Simulation summary

r2SCAN predicts that InGaS$_{2}$ (No. 10) has a shear modulus of 15 GPa and a Young's modulus of 38 GPa.